Simulation summary

r2SCAN run on Cu2Na4PSb (Amm2, No. 38) finished: volume = 22 Å³/atom
HSE06 run on AsNa2O4Tl (I-42m, No. 121) finished: volume = 16 Å³/atom